## trigonal Hf2Nb2CN3 in P-3m1, no. 164
r2SCAN+rVV10 results
formation energy from the elements: -1.44 eV/atom

## rhombohedral Pb3Ge11 in R3m, no. 160
SOGGA results
remark: doubtful: it includes the strain energy of another functional's geometry
formation energy from the elements: 0.19 eV/atom

## monoclinic Ba3Mg2ZnCu6 in C2/m, no. 12
PBEsol results
formation energy from the elements: -0.05 eV/atom

## tetragonal Al4SnSb2Te in I-42m, no. 121
PBEsol+D3(BJ) results
formation energy from the elements: -0.01 eV/atom